DFT results

| crystal | space group | functional | result |
|---|---|---|---|
| SnHgAg$_{2}$Se$_{2}$S$_{2}$ | C2, No. 5 | r2SCAN+rVV10 | hull distance 29 meV per atom; cohesive energy E$_{c}$ 3.04 eV atom⁻¹; density 6.11 g/cm3; energy of formation including the spin-orbit interaction -0.276 eV atom⁻¹ |
| SnTiMg$_{2}$O$_{6}$ | R3, No. 146 | DFT-r2SCAN | c$_{V}$(298 K) 0.592 J/g·K |
| rhombohedral ZnPrPO | - | DFT-r2SCAN | electronic part of the relative permittivity (ε$_{el}$) 7.88; phonon contribution to the static permittivity 10.1; n 2.81; Δn 0.184; reflectance in the transparent region below the gap 0.225; optical polarizability 12.1 Å³ per formula unit |
| GaRuSbO6 | P42nm | r2SCAN and HSE06 | frequency of the highest polar LO mode 783 cm-1 |